Simulation summary

In the lab, CsF (Fm-3m) shows a band gap of 10.0 eV. At the HSE06@PBE level, rock-salt CsF (Fm-3m, no. 225) shows a computed energy band gap of 7.39 eV.

At the DFT-PBEsol level, cubic Li4HI3 (Pm-3m, no. 221) (remark: doubtful: the cell and its end members may not have kept one structure) shows an excess enthalpy over a mechanical mixture of Fm-3m LiH and Fm-3m LiI of 168.9 meV/atom.

At the DFT-PBE level, rhombohedral SnSi7 (R3m, no. 160) shows a volume per atom of 22.2 Å^3/atom.

Experimentally, CaF2 (Fm-3m) has a band gap of 12.0 eV (approximate value). At the GW (G0W0@PBE) level, cubic CaF2 (Fm-3m, no. 225) shows a computed energy band gap of 10.69 eV.